DFT results

When the reaction O-H* + Ru(EtCp)2 → O-Ru(EtCp)* + EtCpH (Ru(EtCp)2 = bis(ethylcyclopentadienyl)ruthenium) at a full inhibitor layer of acetylacetone (enol) (bound by Hacac + OH* → C5H7O2* + H2O; 3.1 per nm²), less one molecule per cell, on amorphous Ta2O5 with 4.7 OH per nm² (1.27 nm² cell, gas at 10 Pa) is calculated with transition-state theory on rev-vdW-DF2//r²SCAN+rVV10 (remark: not checked against measurements; one patch of a glass that a learned potential made; the slab has a lower form; with estimated vibrations), the Arrhenius-form activation energy for release of the gaseous product from the surface at 250 °C is 1.18 eV and the decadic logarithm of the rate constant for release of the gaseous product from the surface in s⁻¹ at 250 °C is 8.3.